Calculated properties

Crystal & Space group & Case & Functional & Remark & Result \\
\hline
AuAl2 & Fm-3m & Cl on Au's site & r²SCAN + defect scattering theory & not checked against measurements; spin-orbit coupling would change it & residual resistivity per atomic percent in the dilute limit 15.8 μΩ cm per at.% \\
a free-standing (10-10) film of 12 cation layers cut from α (corundum, R-3c) Al2O3 & - & indexed on a 4.8 × 4.8 × 13.0 Å cell, with 6 HF taken up on each face per 62 Å² cell & r²SCAN+rVV10 & not checked against measurements & mean F–cation distance for F atoms bonded to 1 cation at the surface 1.71 Å; average Bader charge of surface F bonded to 1 cation -0.85 e; avg. bond length of surface F (CN = 2) 1.81 Å; ⟨q_Bader⟩ of surface F_2c -0.88 e; avg. bond length of surface F (CN = 3) 1.97 Å; ⟨q_Bader⟩ of surface F_3c -0.90 e \\
amorphous SiO2 surface with an OH density of 4.1 nm⁻² & - & reaction O-H* + MoO2Cl2 → O-MoO2Cl* + HCl at a full inhibitor layer of pyridine (bound by pyridine → pyridine*; 2.1 per nm²), less one molecule per cell,, 1.45 nm² supercell & rev-vdW-DF2//r²SCAN+rVV10 & not checked against measurements; one patch of a glass that a learned potential made; the slab has a lower form & TS energy relative to separated reactants -0.05 eV; reaction barrier from the adsorbed state 0.93 eV; energy of the adsorbed products relative to the separated reactants -0.20 eV; reaction energy from the separated reactants to the separated products 0.06 eV \\
amorphous InGaZnO4 (cooled at 270 K/ps) & - & Zn atom (bonded to 5 O; to 4 O without the defect; 3.50 Å from the defect) at an O vacancy holding two H (charge 0; as two H on metals; the missing O was bonded to 1 In, 1 Ga and 2 Zn; nearest metals Ga at 1.9 Å, Zn at 2.1 Å, Zn at 3.1 Å, In at 3.3 Å and In at 3.4 Å) & r²SCAN & not checked against measurements; a learned potential made the glass; includes a lasting rearrangement of the glass; with the core hole its sign may differ & Zn 1s XPS binding energy shift (initial-state approximation) referenced to the mean of all Zn sites in the defect-free film -0.35 eV; change in the atom's initial-state Zn 1s binding energy on introducing the defect -0.07 eV \\
cuprite (Cu2O) & - & B on Cu's site & DD-RSH-CAM & this charge state isn't settled & nearest-neighbour distance d_NN of B (neighbour: O), charge +1 1.39 Å; off-centre displacement of the B atom at charge +1 0.65 Å; nearest-neighbour distance d_NN of B (neighbour: O), charge 0 1.35 Å; off-centre displacement of the B atom at charge 0 0.57 Å \\
Al-terminated RuAl(100) with an adlayer of Cl atoms & - & surface cell area 1.07 nm² & rev-vdW-DF2 & a forced packing, past saturation & work function at an adsorbate density of 14.9 nm⁻² 6.06 eV; average Bader charge per adsorbate at a coverage of 14.9 nm⁻² -0.75 e \\
gaseous VOF & - & name: fluorooxovanadium & CCSD(T)//ωB97X-D3(BJ) & not checked against measurements; spin-contaminated & vertical ionisation energy (VIE) 9.23 eV \\
Pt2ScSi & Cmcm & r2SCAN cell and atomic positions, with b > c > a & HSE06 + Boltzmann transport with a constant relaxation time & the same calculation in r2SCAN missed its lab check on Hall coefficients for a constant mean free path; a component's sign depends on the scattering that is assumed; so anisotropic that a polycrystal's value can lie far from the mean & 295 K ordinary Hall coeff. (low field, B along a, − for electrons, + for holes) -1.96 ×10⁻¹⁰ m³/C; ordinary Hall effect (OHE) coefficient in a weak b-axis magnetic field at 295 K (negative for electrons) 2.17 ×10⁻¹⁰ m³/C; initial slope dρ_H/dB of the ordinary Hall resistivity at 295 K for B ∥ c (negative if electron-like) 1.65 ×10⁻¹⁰ m³/C; orientationally averaged weak-field ordinary Hall coefficient at 295 K 0.622 ×10⁻¹⁰ m³/C \\